DFT results

Within GGA-PBEsol, the (10-10) surface of NbAu2 (P6/mmm) (12.0 Å film) is found to have a surface energy of 2.23 J/m2. Within r²SCAN, the (11-20) surface of AlCu2FeO4 (P-3m1) (5.6-Å-thick slab) is found to have a surface energy of 1.09 J/m2.